First-principles data

The Mo_Ir defect in hexagonal Al₃Ir in P6₃/mmc, No. 194 (12.5% Mo-doped) was studied in r2SCAN, where its lattice constant a equals 4.273 Å, its lattice constant c equals 7.826 Å, its mean distance from the doped site to its 11 nearest neighbours equals 2.644 Å and its change in volume per atom equals 1.147 %.

Within PBEsol, a thin film exposing the (110) face of GaAgPd₂ (thickness t ≈ 8 Å) is found to have a lattice constant a of 4.118 Å, a lattice constant b of 7.005 Å, a mean distance to the nearest neighbour of 2.593 Å and a height between the outermost atoms of 6.585 Å.

Within HSE06+D3(BJ), the Bi_Se defect (next to 3 Ta) in monoclinic TaHfS₂Se₂ in Cm, No. 8 (1-in-12 replacement) is found to have a substitution energy of 2.12 eV.

The neutral Va_Pt defect (site 1 of 3) in tetragonal Ga₃Pt₄CaSr₂ in P-4m2, No. 115 (simulation box of 30 atoms) was studied in r2SCAN+SOC, where its density of states within about 0.4 eV of the Fermi level equals 0.456 states/eV per atom.

monoclinic Sn₄Pb₄Se₂Te₅S in C2/m, No. 12 was studied in HSE06 (remark: doubtful: the cell and its end members may not have kept one structure), where its energy of mixing from Pb2Sn2SeTe3 and Pb2Sn2SeS3 in the Cmmm structure equals 6.624 meV/atom.

Within r2SCAN+SOC, the neutral Va_Ga defect (site 1 of 3) in tetragonal Al₃Ga₄ZnSr₂ in P-4m2, No. 115 (30-atom cell, chemical potentials of the pure elements) (remark: doubtful: it includes the strain energy of another functional's geometry) is found to have a formation energy of 1.19 eV.

monoclinic Mo₂TaSe₆ in Cm, No. 8 was studied in PET-MAD-S 1.6 (machine-learned potential) (remark: doubtful: it includes the strain energy of another functional's geometry), where its formation energy equals -0.81 eV/atom.

The Ag_Au defect in hexagonal AuSrP in P-6m2, No. 187 (12.5% Ag-doped) was studied in PBEsol, where its density of states within about 0.4 eV of the Fermi level equals 0.237 states/eV per atom.